An O atom (bonded to 1 In and 2 Ga; 2.80 Å from the defect) at an O vacancy (charge 0; the missing O was bonded to 2 Ga and 1 Zn; nearest metals Ga at 1.6 Å, Ga at 1.6 Å, Zn at 2.0 Å, Zn at 3.8 Å and In at 3.8 Å) in a-InGaZnO₄ was studied in LAK on r2SCAN geometries (remark: such values missed their lab check; a learned potential made the glass), where its electric quadrupole coupling constant C_Q of the O-17 nucleus equals 5.93 MHz.